DFT results

low-density amorphous InGaZnO₄ (5.53 g/cm³), O atom (bonded to 1 Ga and 2 Zn; to 1 Ga and 3 Zn without the defect; 3.55 Å from the defect) at interstitial H (charge +1; as a hydroxyl; nearest metals In at 2.5 Å, Zn at 2.6 Å, Zn at 2.8 Å, Ga at 2.9 Å and Zn at 3.2 Å) by LAK on r2SCAN geometries (remark: such values missed their lab check; a learned potential made the glass; the sign means little, as η is near 1) => C_Q(¹⁷O) 2.85 MHz